Simulation summary

NaMn2SbTe [I4mm] by r2SCAN => ΔE_f -0.53 eV/atom
TlOBr [P4/nmm] by r2SCAN+rVV10 => ΔE_f -0.56 eV/atom
LuCsSI2 [Pnma] by PBE => ΔE_f -1.64 eV/atom
Al2BaS4 [Fdd2] by r2SCAN => ΔE_f -1.71 eV/atom
Al2CuNi [P4/mmm] by r2SCAN => ΔE_f -0.47 eV/atom
TiCrNa2O4 [C2/m] by r2SCAN+U => ΔE_f -2.49 eV/atom
BaLaMn2O6 [R-3] by PBE+U => ΔE_f -2.62 eV/atom
Bi2Au3Na2Cs [R-3m] by r2SCAN+rVV10 => ΔE_f -0.36 eV/atom
RbAlMoI7 [P21] by r2SCAN+rVV10 => ΔE_f -0.80 eV/atom
KNaMgTe2 [Pbcm] by PBE => ΔE_f -0.98 eV/atom
GaOCl [Pca21] by HSE06+D3 => ΔE_f -1.70 eV/atom
Co2AsO6 [C2/m] by r2SCAN+U => ΔE_f -1.14 eV/atom